First-principles data

gas-phase reaction Hf(OiPr)4 + H2O → Hf(OH)(OiPr)3 + iPrOH by r2SCAN-D4//PBE0-D3(BJ) (remark: not checked against measurements) → 298 K reaction enthalpy 10.6 kJ mol⁻¹
gas-phase reaction Al(CH2CHCH2)(CH3)2 → Al(CH3)2 + CH2CHCH2 by ωB97M(2)//PBE0-D3(BJ) (remark: not checked against measurements) → ΔHr(T = 298 K) 293.3 kJ mol⁻¹
gas-phase reaction ZrCl3 → ZrCl2 + Cl by CCSD(T)//PBE0-D3(BJ) (remark: not checked against measurements; a ground state's spin is unsure) → ΔHr(T = 298 K) 510.2 kJ mol⁻¹
gas-phase reaction Si(CH3)3(OC(CH3)(CHC(CH3)(O))) → Si(CH3)3(OC(CH3)(CHCO)) + CH3 by CCSD(T)//PBE0-D3(BJ) → ΔHr(T = 298 K) 348.9 kJ mol⁻¹
gas-phase reaction Hf(tBu)4 → HfH(tBu)3 + Me2C=CH2 by ωB97M(2)//PBE0-D3(BJ) (remark: not checked against measurements) → 298 K reaction enthalpy 99.6 kJ mol⁻¹
gas-phase reaction Pb(NEtMe)4 → Pb(NHMe)(NEtMe)3 + C2H4 by ωB97M(2)//PBE0-D3(BJ) (remark: not checked against measurements) → 298 K reaction enthalpy 79.0 kJ mol⁻¹
the gas-phase reaction Zr(CH3O)(MeCp)2(CH3) → Zr(CH3O)(MeCp)(CH3) + MeCp by ωB97M-V//PBE0-D3(BJ) (remark: not checked against measurements) → ΔHr(T = 298 K) 387.4 kJ mol⁻¹
abstraction WF6(g) + CH3(g) → WF5(g) + CH3F(g) by CCSD(T)//ωB97X-D3(BJ) (remark: the same calculation in ωB97M-V missed its lab check on transition metals' reaction enthalpies; strong spin-orbit coupling is left out) → ΔHr(T = 298 K) 40.3 kJ mol⁻¹